Computed values

ScPtAl4Ge2 (space group R-3m, no. 166) / r2SCAN / bare Drude plasma energy 3.86 eV / smallest eigenvalue of the unscreened plasma frequency tensor 2.68 eV / lowest-energy plasmon 16.77 eV / solar absorptance of an opaque sample 48 % / visible light transmittance of a 10 nm film 17 % / hyperbolic spectral bandwidth Δ(ħω) 0.00 eV
MgIn4Bi2 (space group Cmmm, no. 65) / r²SCAN+rVV10 / bare Drude plasma energy 7.23 eV / smallest eigenvalue of the unscreened plasma frequency tensor 6.86 eV / lowest-energy plasmon 11.14 eV / −Re(ε)/Im(ε) at a wavelength of 633 nm 1.1 / solar absorptance of an opaque sample 21 % / visible light transmittance of a 10 nm film 21 %